Ti3S4Se2 (space group P3m1); r²SCAN; density of states within about 0.4 eV of the Fermi level 0.227 states/eV per atom
Fe6AlSi (space group P4/mmm), Ge at the Si position (GeSi), 1 out of 4; PBEsol; density of states within about 0.4 eV of the Fermi level 0.747 states/eV per atom; spin polarisation near the Fermi level -39.79 %; net spin moment of the cell 52.57 μB; largest spin moment on one atom 2.318 μB
CaPt4Al6 (space group P-6m2), Ge at the Al position (GeAl) (5-fold site), 1 out of 18; r²SCAN+SOC; density of states within about 0.4 eV of the Fermi level 0.341 states/eV per atom
RbF2 (space group I4/mmm), O at the F position (OF), 1 out of 16; HSE03; density of states within about 0.4 eV of the Fermi level 0.943 states/eV per atom
Mo2RhPt (space group Pmm2), neutral Mo vacancy (VMo) (site 2 of 2), 32-atom supercell; HSE06; density of states within about 0.4 eV of the Fermi level 0.570 states/eV per atom
Zr2VCN2 (space group P3m1), Mo substituting for V, 1 in 4; r²SCAN; density of states within about 0.4 eV of the Fermi level 0.413 states/eV per atom
orthorhombic Pd2Sn; r²SCAN; density of states within about 0.4 eV of the Fermi level 0.331 states/eV per atom
BaMg2 (space group P63/mmc), La substituting for Ba, 1 in 12; optB88-vdW; density of states within about 0.4 eV of the Fermi level 0.868 states/eV per atom
CaPtGe (space group P31m), neutral Ca-on-Pt antisite (CaPt) (next to 6 Ca and 3 Ge), 27-atom supercell; PBEsol; density of states within about 0.4 eV of the Fermi level 0.452 states/eV per atom
HfNbIn (space group I4mm), neutral Nb-on-In antisite (NbIn), 27-atom supercell; HSE06; density of states within about 0.4 eV of the Fermi level 0.595 states/eV per atom
cubic perovskite BaMoO3 (space group Pm-3m), Se substituting for Mo, 1 in 8; HSE06; density of states within about 0.4 eV of the Fermi level 0.262 states/eV per atom
YIr3AlB (space group P63/mmc); WC; density of states within about 0.4 eV of the Fermi level 0.465 states/eV per atom